crystal, symmetry, method, shear elastic modulus [GPa], Young's modulus [GPa], Poisson's ratio ν, theoretical density [g/cc], bulk modulus −V(∂P/∂V) [GPa], universal anisotropy index A^U
VNi9Zn2, P4/mmm, r2SCAN, 97.3, 253, 0.30, 8.98, 208, 1.1
Ga₂Eu, "Imma, No. 74", r2SCAN, 36.5, 89.8, 0.23, 7.37, 55.3, 0.69